crystal & symmetry & case & method & remark & result \\
\hline
LiRhIn2 & Fm-3m & - & r²SCAN + Boltzmann transport & this method missed its lab check & EMFP at 295 K (ρλ product / phonon-limited resistivity) 11.1 nm; current-weighted average mean free path of electrons at 295 K 11.6 nm \\
gaseous SiCl2(NCMe)⁻ & - & doublet, in loosely held pieces, anion of: (acetonitrile)dichlorosilicon & ωB97X-D3(BJ) & - & distance between the closest pair of silicon and chlorine atoms 2.211 Å; R_Si–N 6.221 Å \\
hydroxylated monoclinic ZrO2(001) surface (7.5 bridging OH/nm²) & - & Cl atom (in Cl3Hf; bonded to Hf; one of 2 alike) of the adsorbed product of the step O-H* + HfCl4 → O-HfCl3* + HCl, surface coverage 0.93 nm⁻² & PBEsol ΔSCF on r²SCAN+rVV10 geometries & its lab check passed, but had no case like this; the product may have lower forms & Cl 2p3/2 binding energy (referenced to the vacuum level of the adsorbate-free surface, calibrated to one measured line) 203.23 eV \\
cubic CaF2 & - & tungsten-for-calcium substitution (WCa) & r²SCAN with HSE06 band edges & - & zero-phonon transition energy for hole capture by the q = +1 defect 5.62 eV; structural relaxation energy after a defect of charge +1 captures a hole 2.73 eV; average phonon energy ⟨ħω⟩ for hole trapping at a defect of charge +1 37 meV; lower limit of the Huang-Rhys parameter for hole capture at q = +1 72.7; crossing-point barrier for nonradiative multiphonon hole capture by the center in charge state +1 0.77 eV; emission bandwidth at 300 K for hole capture by a center of charge +1 0.96 eV \\
SiOCN glass (H atomic fraction 11%, model stoichiometry Si40O40N18C10H14) & - & reaction Si-O + HF → Si-F + H-O of one molecule with one Si-O bond, attack on one representative Si center with 2 O, 1 N and 1 C neighbors, breaking its 1.66 Å bond to the O that bridges 2 Si at 120° & rev-vdW-DF2 on r²SCAN+rVV10 geometries & the same calculation in r2SCAN+rVV10 missed its lab check on reaction energies; the glass is a bond-switching model; the attacked bond doesn't fully break & reaction energy relative to the gas-phase molecule and the pristine glass (negative = exothermic) 0.45 eV \\
gas-phase reaction HfCp(OtBu)3 → HfCp(OH)(OtBu)2 + Me2C=CH2 & - & - & PBE0-D3(BJ) & not checked against measurements & ΔH(298 K) of reaction 78.7 kJ mol⁻¹; ΔS_rxn at 298 K and 1 bar 186 J/(mol K) \\
GaN & - & sulfur–nitrogen complex (S_N–N_i), charge 0, Cs symmetry, local vibrational mode: the highest of 4, shared by the defect's N and S & PBEsol at r²SCAN's lattice & - & harm. freq. 917 1/cm \\
organosilica glass (SiCOH) with Si:CH3 = 3:2 (model composition Si27C18O45H54) & - & one CO2 molecule, energetically preferred site in one glass model, centered 2.54 Å from the nearest atom of the unperturbed network, closest approach O–H at 2.63 Å, guest at rest & r²SCAN+rVV10 & the glass is a bond-switching model & harmonic wavenumber ν̃ of the 7th highest guest mode in a rigid glass matrix 80 1/cm; harmonic wavenumber ν̃ of the 8th highest guest mode in a rigid glass matrix 60 1/cm; harmonic wavenumber ν̃ of the 9th highest guest mode in a rigid glass matrix 40 1/cm \\
AlAs & - & chromium interstitial defect (Cr_i) & DFT-HSE06 & a lower state may be missing; a charge may not be stable; a further charge may be stable; this method missed its lab check & upper limit of the stable charge-state range 2 e \\
reaction Ru(C6H6)(chd)(g) + Al(CH3)3(g) + 3/14 H2(g) → RuAl(s) + chd(g) + 8/7 C6H6(g) + 15/7 CH4(g) & - & chd: 1,3-cyclohexadiene & CCSD(T) with measured sublimation enthalpies and rev-vdW-DF2's formation energy of the solid & - & ΔH_rxn(298 K) -2.81 eV \\
clean W(110) surface & - & MoCl5 adsorbed on a full inhibitor layer of thiophene (bound by thiophene → C4H4S*; 2.7 per nm²), 1.48 nm² of surface per supercell & transition-state theory on rev-vdW-DF2//r²SCAN+rVV10 & not checked against measurements; the adsorbed precursor is ionized, so this holds only at about one per cell; with estimated vibrations & Arrhenius E_des for intact molecular desorption at 400 °C 1.35 eV; 250 °C rate constant for desorption as the intact molecule, as log10(k/s⁻¹) 3.8; 400 °C rate constant for desorption as the intact molecule, as log10(k/s⁻¹) 6.8; 550 °C rate constant for desorption as the intact molecule, as log10(k/s⁻¹) 8.6 \\
gas-phase dissociation AsH2(NHMe) → AsH2 + NHMe & - & - & CCSD(T)//ωB97X-D3(BJ) & not checked against measurements & bond dissociation energy at 0 K 2.51 eV \\
the aqueous oxidation of the Si-Si bond of Si(OH)3-SiH3 (a cluster model of silicon) by HO2⁻ & - & 6 further explicit waters, etchant at 1 mol/L, multistep oxidation & LC-ωPBE-D3(BJ)/SMD//B3LYP-D4 & this method missed its lab check & relative Gibbs energy of the pre-reactive complex (25 °C, separated reactants as zero) -4.6 kJ mol⁻¹; Gibbs energy of activation Δ‡G for TS1 measured from the isolated reactants (formation of the Si-O bond, 25 °C) 28.8 kJ mol⁻¹; Gibbs free energy of the intermediate (adduct) relative to the separated reactants at 25 °C 11.3 kJ mol⁻¹; free energy of the second transition state (Si–O bond forming, Si–Si and O–O bonds breaking, hydrogen transfer) with respect to the isolated reactants at 25 °C 57.6 kJ mol⁻¹; ΔGPC relative to isolated reactants (T = 25 °C) -549.8 kJ mol⁻¹ \\
InGaZnO4 in a low-density amorphous state at 5.53 g/cm³ & - & H atom (neighbours Zn at 1.61 Å (which has 3 O), Zn at 1.71 Å (4 O); nearest O at 2.34 and 2.73 Å) at interstitial H (charge -1; as H on metal; nearest metals Zn at 1.6 Å, Zn at 1.7 Å, Zn at 2.9 Å, Zn at 3.1 Å and In at 3.3 Å) & DFT-r2SCAN & such values missed their lab check, which had only other elements; a learned potential made the glass; usually not the lowest form at this charge & C_Q(²H) 0.064 MHz; asymmetry parameter of the nuclear quadrupole interaction 0.55 \\
free pair of neutral rubidium and cesium atoms & - & lowest electronic state found, relative to the separated-atom limit & scalar-relativistic PBE0 & not checked against measurements & pair potential V(r) at r = 3.75 Å -0.254 eV \\
a 2-atom Pd cluster on hydroxylated α-Al2O3(0001), with 15.3 bridging OH per nm² & - & lowest form found, unreacted with the surface & HSE06+D3(BJ)//r²SCAN+rVV10 & the same calculation in r2SCAN+rVV10 missed its lab check; the program warned about an electronic state & energy released per atom when isolated adatoms aggregate into the cluster (positive if exothermic) 0.02 eV; E_(N−1) + E1 − EN (adsorbed clusters and isolated adatom) 0.03 eV \\